{"formula": "Bi₂O₇Si₂", "sg": "#12", "case": "(001) biaxial strain, ε = +0.5%", "xc": "DD-r2SCANH", "theoretical bandgap [eV]": 4.26}